First-principles data

crystal, case, theory, remark, migration barrier along [100] [eV], "diffusion activation energy Q = E_f + E_m along [100], stoichiometric crystal at 300 °C [eV]"
Ti atom adsorbed on Si-terminated C49-TiSi2(021), ideal bulk termination, DFT (PBEsol), "the same calculation in r2SCAN missed its lab check on pure metals' adatoms; uses lower magnetic states in which it wasn't relaxed; another, rearranged cut of this plane is lower; this ideal face wouldn't be stable in equilibrium", 1.49, 2.82